Cu (Fm-3m), Al-W pair (Al on Cu's site and W on Cu's site), 108-site supercell, 2.66 Å apart, on lattice sites 2.53 Å apart, sharing 4 host neighbours | RPBE on rescaled r2SCAN geometries (remark: the same calculation in r2SCAN missed its lab check on indium's pairs in Cu and Ag; may not be converged with the k-mesh) | pair binding energy (positive when binding is favorable) 0.098 eV